## Ba3AgTeO6Cl [P21/m]
hybrid DFT (HSE06) results
calculated smallest valence-to-conduction band separation at the same k-point: 2.45 eV
calculated band-gap energy (incl. SOC): 2.43 eV

## Cd3TeS2 [Fdd2]
r²SCAN+rVV10 results
density ρ: 5.25 g cm⁻³
energy above the convex hull of competing phases: 23 meV/atom
atomization energy per atom: 2.78 eV/atom

## Ru3BeGaSi [P3m1]
DFT (r2SCAN) results
bulk modulus: 245 GPa

## CaLa2O2F4 [I4/mmm]
r²SCAN+U, scaled to measurement results
Mn²⁺ luminescence energy from r2SCAN+U: 2.39 eV

## CsYCdSe3(010) [Cmcm], a different cut
r²SCAN+rVV10 results
surface energy σ: 0.39 J m⁻²

## CuZn2Al3O8 [R-3m]
DFT (r2SCAN) results
bulk modulus: 205 GPa

## MgNiP2S6 [P2_1]
r²SCAN+rVV10 results
maximum local magnetic moment: 1.43 μ_B
magnetisation μ_0M: 0.00 T
energy by which FM order is favored over the best competing order: -2 meV per magnetic atom

## TiS5 [Cmcm]
r²SCAN+rVV10 results
interlayer sliding barrier: 3.73 meV/Å^2
interlayer sliding barrier (at the harder gap if there are two): 3.73 meV/Å^2

## Ga4TeSe3 [P3m1]
vdW-DF-cx results
E_f: -0.47 eV/atom

## Cu3AuZn2 [C2/m]
DFT (r2SCAN) results
G-modulus: 35 GPa
Young's modulus: 98 GPa

## In3Al5O12 [Ia-3d]
hybrid DFT (HSE06) results
calculated bandgap: 4.22 eV

## LiTaSiO5 [Pnma]
hybrid DFT (HSE06) results
calculated smallest valence-to-conduction band separation at the same k-point: 6.02 eV

## Cu2HgO4 [I41/a]
DFT (r2SCAN) results
density ρ: 8.38 g cm⁻³
energy above the convex hull of competing phases: 0 meV/atom
atomization energy per atom: 3.36 eV/atom

## MnIn2O4 [Imma]
r²SCAN+U results
maximum local magnetic moment: 4.24 μ_B
magnetisation μ_0M: 0.00 T
magnitude of the spin polarisation P at the Fermi energy: 0.00 %
energy by which FM order is favored over the best competing order: -14.1 meV per magnetic atom

## Ag4Nb5MoO15F5 [P1]
r²SCAN+rVV10 results
G-modulus: 28 GPa
Young's modulus: 75 GPa

## KRuIr3As4 [Pma2]
DFT (r2SCAN) results
bulk modulus: 37 GPa